First-principles data

Calculations on the gas-phase reaction Hf(OMe)4(OMe2) → Hf(OMe)4 + Me2O with CCSD(T)//PBE0-D3(BJ) (remark: not checked against measurements) yield an enthalpy of bond dissociation at 298 K of 49.7 kJ/mol.